DFT results

* Cd₂HfZrN₄ [P2/m, no. 10]: GGA-PBEsol formation energy -0.82 eV atom⁻¹
* C₂₀H₂₀S₂ [P-1, no. 2]: r2SCAN+D3(BJ) a-axis length 4.560 angstrom, unit-cell edge length b 7.320 angstrom, cell parameter along the c axis 12.27 angstrom, mass density 1.365 g cm⁻³, average nearest-neighbor distance ⟨dNN⟩ 1.177 angstrom, d_min(H–first shell) 1.083 angstrom